Calculated properties

SCAN+rVV10 run on In₂Ni₄Ir₂C (#123) finished: calculated E_g = 0.00 eV
r2SCAN meta-GGA run on NbVO5 (P4/nmm) finished: calculated E_g = 2.07 eV
r2SCAN meta-GGA run on Ga₃InCo₂Y₄ (#8), under uniaxial strain of +3% in the [010] direction, other dimensions fixed finished: calculated E_g = 0.00 eV
B3LYP run on Zn₂PbCaO₂S₂ (#156) finished: calculated E_g = 3.77 eV
r2SCAN meta-GGA run on TaVGe (#139), in the unit cell of HfTaGe finished: calculated E_g = 0.00 eV
DFT-LDA run on Au₂PbBaAs₂ (#164), +0.8% (112̄0) biaxial strain finished: calculated E_g = 0.00 eV
r2SCAN meta-GGA run on Ga₃In₅P₄As₄ (#160) finished: calculated E_g = 0.32 eV
MS0 run on ZrCo2Si2 (I4/mmm) finished: calculated E_g = 0.00 eV
SCAN0 run on RhAuO₂ (#166), strained +1.8% in shear between [11̄00] and [0001] finished: calculated E_g = 2.57 eV
HSE06 hybrid DFT run on PbGe₇SeTe₇ (#8), -4.5% axial strain in the [100] direction finished: calculated E_g = 0.71 eV
GLLB-SC run on Na2AuGaF6 (C2/m) finished: calculated E_g = 5.53 eV
HSE06 hybrid DFT run on Ti6RhPd (Pm-3), on the lattice of V6RhPd finished: calculated E_g = 0.00 eV
HSEsol run on TlSbF6 (R-3) finished: calculated E_g = 5.29 eV
r²SCAN0 run on Ga₄NP₂As (#25) finished: calculated E_g = 1.90 eV
TPSS run on SrZrTeO6 (P312), at 6 GPa finished: calculated E_g = 3.00 eV
HLE16 run on ZrAu₂K₂Te₄ (#3), C222-ordered, unlike-pair fraction 50% finished: calculated E_g = 0.90 eV
WC run on Pt₇Sc (#225) finished: calculated E_g = 0.00 eV
DFT (PBEsol) run on Lu₄AsTe₃ (#65), at a pressure of 0.5 GPa finished: calculated E_g = 0.00 eV
HSE06 hybrid DFT run on BiScCa₂O₆ (#225) finished: calculated E_g = 4.18 eV
evGW0@PBEsol run on Mg3CdS4 (P-43m) finished: calculated E_g = 4.27 eV
HISS run on CO₂ phase III finished: calculated E_g = 9.33 eV
DFT-LDA run on C₄H₄Cl₂HgN₂O (#14), at a pressure of 6 GPa finished: calculated E_g = 2.46 eV
DFT (PBEsol) run on Al₃Cu₆Eu₂Ba (#12), +3.6% (010) biaxial strain finished: calculated E_g = 0.00 eV
DSH run on Au₂NaCs₃Sb₂ (#6) finished: calculated E_g = 1.63 eV
r2SCAN meta-GGA run on Mo₂ScB₆ (#191) finished: calculated E_g = 0.00 eV
HSE06 hybrid DFT run on FeI₃ (#162) finished: calculated E_g = 1.39 eV
BEEF-vdW run on RuLaCs₂O₆ (#225) finished: calculated E_g = 0.00 eV
HSE06 hybrid DFT run on Cd4STe3 (R3m), on the lattice of Hg4STe3 finished: calculated E_g = 1.08 eV
mTASK run on ZnHg₂Pb₂Te₅ (#119) finished: calculated E_g = 1.07 eV
DFT (PBEsol) run on RhSrO₆Cl (#149) (remark: doubtful: two programs disagree under PBEsol) finished: calculated E_g = 0.78 eV
rev-vdW-DF2 run on SnBr2I2 (C2/c), at 1 GPa finished: calculated E_g = 1.60 eV
r2SCAN meta-GGA run on Fe₃Rh (#59) (remark: doubtful: it relaxed to a cell whose proportions differ from the given one's by over 8%) finished: calculated E_g = 0.00 eV